DFT results

compound, symmetry, theory, remark, result
Pb2SSe2Sn2Te, Pmm2, r²SCAN+SOC, -, volume 29.9 Å^3/atom
Cd2HgZnS4, Pmm2, DFT (r2SCAN), doubtful, directionally averaged hole effective mass (harmonic mean) 0.339 mₑ